First-principles data

Within PBEsol, YNi2Ge2 [Fmmm, #69] is found to have a density of states within about 0.4 eV of the Fermi level of 0.689 states/eV per atom and a highest zone-centre vibration of the computed cell of 270.8 cm⁻¹. Within HSE06, CrC4 [P4/mnc, #128] (remark: doubtful) is found to have a density of states within about 0.4 eV of the Fermi level of 0.212 states/eV per atom, a spin polarisation near the Fermi level of 37.49 %, a highest zone-centre vibration of the computed cell of 1292 cm⁻¹ and a largest spin moment on one atom of 3.095 μB.